Crystal	Case	Theory	Remark	Energy change per molecule added on taking the packing density from 2.25 to 4.51 per nm² (negative if energy is released) [eV]
clean (-111) surface of monoclinic ZrO2	ordered monolayer of the amine C18H39N (R-NH2 → RNH2*, R = octadecyl)	optB88-vdW on rev-vdW-DF2 geometries	not checked against measurements; a small difference, which magnifies errors	-2.7